DFT results

SiO2(101) (α-cristobalite, 4.9 single silanols/nm²), band of the skeletal bend at Si bonded to two C, N and O (mixed with the Si-N stretch of N bonded to two C and Si; skeletal bend at N bonded to two C and Si; one mode per cell) at the reacting site after the step O-H* + SiMe3(NC4H8) → O-SiMe2(NC4H8)* + CH4, slab model with a cell area of 1.6 nm² | r2SCAN+rVV10 (remark: the product may have lower forms; less sure, as it couples to atoms that were held) | share of the named motion in the band: 28 %